At the GFN1-xTB (tight binding) level, hcp Ag in P6<sub>3</sub>/mmc (biaxial ε<sub>∥</sub> = +3%, (0001) plane) shows a lowest ω<sub>opt</sub>(Γ) (< 0 if imaginary) of 78.06 cm⁻¹. At the HSEsol level, monoclinic Ge<sub>8</sub>S<sub>3</sub>Se<sub>5</sub> in P2/m (remark: doubtful: the step to a band edge, which was taken from another method's bands, may not hold here) shows a computed energy gap of 0.00 eV. According to LDA, tetragonal CuScO<sub>2</sub> in P4/mmm has a D(E) averaged from about 0.2 eV below to about 0.2 eV above E<sub>F</sub> of 0.283 states/eV per atom and a mean Fermi velocity ⟨v<sub>F</sub>⟩ of 5.288 10⁵ m/s. At the GFN1-xTB (tight binding) level, In2GaN3 in P-3m1 (+0.75% biaxial strain in the (10-10) plane) shows an average volume per atom of 13.2 Å³ per atom.